When a Ru3Ga(100) slab (space group I4/mmm, No. 139) (7.4 Å thick) is calculated with PBEsol, the work function is 4.90 eV.
We ran PBE on a Li2Ag(11-20) slab (space group R3m, No. 160) (5.9 Å thick) and found that its work function is 3.02 eV.
When a BaSn(001) slab (space group Cmcm, No. 63) (18.9 Å thick) is calculated with PBE, the work function is 2.88 eV.
When an YNi2Si2(100) slab (space group I4/mmm, No. 139) (7.8 Å thick) is calculated with r²SCAN, the work function is 4.24 eV.
When a two-dimensional (2D) nanosheet of PbCdTe2 (space group P63mc, No. 186) (layer count 2) is calculated with rVV10 (remark: doubtful), the work function is 3.05 eV.
We ran PBEsol on the (100) surface of TaMoC2 (space group Imm2) (8.8 Å film) and found that its work function is 4.05 eV.
We ran optB88-vdW on a thin film exposing the (10-10) face of platinum ditelluride (PtTe2) (approx. thickness 14 Å, Se instead of the outermost Te) and found that its work function is 5.44 eV.
We ran RPBE on a Co4HfZrSi4(010) slab (space group C2/m, No. 12) (3.7 Å thick) and found that its work function is 4.29 eV.